Computed values

r2SCAN-D4//ωB97X-D3(BJ) gives dissociative electron ionisation of an isolated CrO2Cl(NH2) molecule giving neutral CrO2(NH2), Cl⁺ and 2 outgoing electrons (remark: not checked against measurements; the double hybrid and the other functionals disagree) a thermochemical threshold energy at 0 K of 16.51 eV. HSE06 (partly with r2SCAN force constants) + T-matrix and Boltzmann transport gives an O_i center in beta-Si3N4 in No. 176 (-2 charge state, 1 × 10²⁰ defects per cm³, at 300 K within the relaxation time approximation, excluding scattering by free carriers) (remark: the same calculation in r2SCAN missed its lab check on dopants that give free carriers; the defect's scattering is probably a little low; this method makes the pure crystal's conductivity far too high) a phonon frequency (below which 50% of the heat is carried) of 3.4 THz and a phonon mean free path (below which 50% of the heat is carried) of 440 nm. unimolecular rate theory on ωB97M-V//PBE0-D3(BJ) predicts that gaseous Ir(CH2CHCH2)(CO)3 (10 Pa in 100 Pa N2) (remark: this method missed its lab check on main-group rates) has a log10 of an upper bound on the total one-step unimolecular decomposition rate in s⁻¹ (100 °C) of 5.4, a log10 of an upper bound on the total one-step unimolecular decomposition rate in s⁻¹ (200 °C) of 6.3, a log10 of an upper bound on the total one-step unimolecular decomposition rate in s⁻¹ (300 °C) of 6.6 and a log10 of an upper bound on the total one-step unimolecular decomposition rate in s⁻¹ (400 °C) of 6.7. rev-vdW-DF2 gives the dissociation step *MoO(OH) → *MoO + *OH on the (321) facet of Mo a Mo-O distance in the transition state (breaking bond) of 2.82 Å, a magnitude of the transition state's imaginary frequency (rigid slab) of 159 cm-1, a net Bader charge on the adsorbate in the transition state of -1.37 e and a zero-point correction to the forward barrier of -0.04 eV. r2SCAN+rVV10 predicts that ZrCl4 adsorbed on hydroxylated anatase TiO2(001), with 4.7 terminal OH per nm² (coverage 0.78 per nm², intact) (remark: the real surface's reconstruction is left out) has a shortest bond from adsorbate Cl to surface Ti of 2.43 Å, a shortest bond from adsorbate Zr to surface O of 2.12 Å and a largest change in Zr-Cl bond length on adsorption of 0.333 Å. r²SCAN predicts that wurtzite Al0.67Sc0.33N with B on 8.33% of the cation sites ((0001) film at -2% biaxial strain, one quasi-random Al28Sc16B4N48 cell, lowest unconstrained path found for polarization reversal in 48 formula units) (remark: not checked against measurements) has a switching barrier of 47.7 meV per formula unit. PBE0-D3(BJ)//ωB97X-D3(BJ) gives the dissociation of gaseous Ba(OH)2 into Ba(OH) and OH (remark: not checked against measurements) a bond dissociation energy at 0 K of 4.33 eV. PBEsol gives polar orthorhombic Hf0.5Zr0.5O2 (space group 29) with a cation-site Ge fraction of 6.25% (Hf15Zr15Ge2O64 SQS supercell, one configuration, matched to the polar phase's (001) plane at -3% biaxial strain, own lowest-energy orientation) (remark: not checked against measurements) an energy relative to the polar Pca21 film of -52.2 meV per formula unit. PBEsol predicts that polar orthorhombic (Pca21) ZrO2 with Sr on 3.12% of the cation sites and compensating vacancies on 1.56% of the O sites (Zr31SrO63 SQS supercell, one configuration, matched to the polar phase's (111) plane at -2% biaxial strain, own lowest-energy orientation) (remark: not checked against measurements) has a shortest edge of the pseudocubic cell of 5.021 Å, a middle edge of the pseudocubic cell of 5.062 Å and a longest edge of the pseudocubic cell of 5.222 Å. r2SCAN with spin–orbit coupling + Boltzmann transport with a constant relaxation time predicts that Zn4Pd4La3 in No. 71 (r²SCAN geometry, a < b < c setting) (remark: the same calculation in r2SCAN missed its lab check on Hall coefficients for a constant mean free path) has an ordinary weak-field Hall coefficient at 295 K (negative if electron-like) (field along a) of -3.38 ×10⁻¹⁰ m³/C, an ordinary weak-field Hall coefficient at 295 K (negative if electron-like) (field along b) of 0.176 ×10⁻¹⁰ m³/C, an ordinary weak-field Hall coefficient at 295 K (negative if electron-like) (field along c) of -0.789 ×10⁻¹⁰ m³/C and an ordinary weak-field Hall coefficient at 295 K (negative if electron-like) (averaged over directions) of -1.33 ×10⁻¹⁰ m³/C. rev-vdW-DF2 gives the band of the bend of SiH bonded to three Si (6 modes per cell) at the reacting site after the step AsH3(g) → AsH2* + H* (at two bonded surface atoms (bare Si and bare Si)) on Si(110) with adsorbed H covering the rest of the surface (1.3 nm² per periodic cell) (remark: not checked against measurements; the product may have lower forms) an infrared intensity (per cell, field normal to the surface) of 4.2 km/mol. r²SCAN gives a random fcc Cu0.917Zn0.083 solid solution a mean Bader charge of Cu of -0.02 e and a mean Bader charge of Zn of 0.23 e. PBEsol + a Boltzmann size-effect model predicts that hcp Re (orientation-averaged, single crystal, diffuse surface scattering (p = 0)) (remark: not checked against measurements; the lattice has imaginary phonons at 295 K in one or more functionals) has a square-wire resistivity at 295 K (5 nm wide) of 25.0 μΩ cm, a square-wire resistivity at 295 K (10 nm wide) of 18.7 μΩ cm, a square-wire resistivity at 295 K (20 nm wide) of 15.5 μΩ cm and a square-wire resistivity at 295 K (50 nm wide) of 13.7 μΩ cm. ωB97M-V//ωB97X-D3(BJ) predicts that the gas-phase ion-pair formation e⁻ + MoCpH(CO) → MoH(CO)⁺ + Cp⁻ + e⁻ (remark: not checked against measurements) has a thermochemical threshold energy at 0 K of 9.17 eV. r2SCAN-D4//ωB97X-D3(BJ) predicts that the gas-phase dissociation disilazane → SiH3NHSiH2 + H (remark: not checked against measurements) has a bond dissociation energy at 0 K of 3.66 eV. harmonic transition-state theory on r2SCAN+rVV10//rev-vdW-DF2 predicts that the reaction Ru(acac)3* + H* → Ru(acac)2* + Hacac* on Ru(10-11) (Hacac: acetylacetone (enol), acac: acetylacetonate) (remark: the same calculation in rev-vdW-DF2 missed its lab check on barriers; close to its periodic image, so may depend on the cell's size; the saddle is only one stage's, and another may be higher; the barrier may be far too high, as the path may not begin at the reactant's lowest pose; DFT didn't follow the whole path) has a log10 of the forward rate constant in s⁻¹ (200 °C, per site at unit coverages) of -8.8, a log10 of the forward rate constant in s⁻¹ (300 °C, per site at unit coverages) of -4.8, a log10 of the forward rate constant in s⁻¹ (400 °C, per site at unit coverages) of -2.0 and a log10 of the backward rate constant in s⁻¹ (300 °C, per site at unit coverages) of -2.3. scalar-relativistic ωB97M-V gives an isolated pair of neutral B and Mg atoms (lowest electronic state found, classical scattering by the repulsive part of the potential, by centre-of-mass energy) (remark: not checked against measurements) a momentum-transfer cross section (at 100 eV) of 1.60 Å², a momentum-transfer cross section (at 300 eV) of 0.770 Å², a momentum-transfer cross section (at 1000 eV) of 0.297 Å² and a momentum-transfer cross section (at 3000 eV) of 0.0964 Å². B2GP-PLYP-D3(BJ)//ωB97X-D3(BJ) gives the gas-phase dissociative ionization e⁻ + SiH3(NEt2) → SiH2(NEt2)⁺ + H + 2 e⁻ (remark: not checked against measurements) a thermochemical threshold energy at 0 K of 9.72 eV. HSE06 + one-dimensional multiphonon theory predicts that interstitial W in wurtzite GaN in P63mc (net spin 1 μB at charge +3 and 2 μB at charge +2, in a metastable form at charge +3) (remark: the carrier changes its orbital on the way; from an extrapolated curve; the repulsion is overstated; depends on where the coupling is taken; such values missed their lab check badly, and real capture can be far faster) has a direct multiphonon capture cross-section at 300 K (hole capture at charge +2) of 8.6e-22 cm², a direct multiphonon capture cross-section at 150 K (hole capture at charge +2) of 1.9e-23 cm², a direct multiphonon capture cross-section at 450 K (hole capture at charge +2) of 7.1e-21 cm², a direct multiphonon capture coefficient at 300 K (hole capture at charge +2) of 8.6e-15 cm³/s and an activation energy of the capture cross-section near 300 K (hole capture at charge +2) of 0.14 eV. transition-state theory on r2SCAN-D4//PBE0-D3(BJ) predicts that the gas-phase reaction As(iPr)3 → AsH(iPr)2 + propene (remark: not checked against measurements) has a log10 of the high-pressure rate constant in s⁻¹ (200 °C) of -12.1, a log10 of the high-pressure rate constant in s⁻¹ (300 °C) of -7.6 and a log10 of the high-pressure rate constant in s⁻¹ (400 °C) of -4.4. transition-state theory with Eckart tunneling on ωB97M-V//ωB97X-D3(BJ) (ωB97X-V for some structures) predicts that MoOCl4 + SiHCl3 → MoO(SiCl3)Cl3 + HCl (silylation, gas phase) (remark: not checked against measurements) has a log10 of the reaction probability per collision (100 °C, high-pressure limit) of -25.2, a log10 of the reaction probability per collision (200 °C, high-pressure limit) of -21.0, a log10 of the reaction probability per collision (300 °C, high-pressure limit) of -18.3 and a log10 of the reaction probability per collision (400 °C, high-pressure limit) of -16.4. r2SCAN+rVV10 gives the reaction Si-H + HBr → Si-Br + H2 of one molecule with one Si-H bond in SiN:H (amorphous, H content 20 at.%, model Si44N62H26) (at one 1.48 Å bond picked as typical, with the attacked Si bonded to 2 H and 2 N, and the leaving H to 1 Si, with the molecule beside it, before it reacts) (remark: the glass is a bond-switching model) a distance from the attacked Si to the leaving H of 1.52 Å, a distance from the attacked Si to the molecule's Br of 3.13 Å, a distance from the molecule's Br to the transferred H of 1.48 Å and a distance from the leaving H to the transferred H of 1.27 Å. PBEsol ΔSCF on r2SCAN+rVV10 geometries gives a surface Ir atom (bonded to H and 9 Ir; level with the adsorbate-free surface's top heavy atom; one of 2 alike) beside reacted SiH4 (split into SiH (on Ir) and 3 × H (on Ir)) on bare Ir(111) (coverage 0.98 per nm²) (remark: its lab check passed, but had no case like this; other products may be lower) a core-level Ir 4f7/2 binding energy (from the Fermi level, calibrated to one measured line) of 60.37 eV and a core-level Ir 4f7/2 binding-energy shift (relative to the substrate's own line) of -0.44 eV. HSE06 on r2SCAN geometries gives an O atom (bonded to 2 In and 1 Zn; 3.38 Å from the defect) at an O vacancy (charge 0; the missing O was bonded to 1 In, 1 Ga and 1 Zn; nearest metals In at 1.8 Å, Zn at 1.9 Å, Ga at 2.3 Å, In at 2.9 Å and In at 3.5 Å) in amorphous InGaZnO4 (remark: such values missed their lab check; a learned potential made the glass) a quadrupole coupling C_Q of ¹⁷O of 5.43 MHz.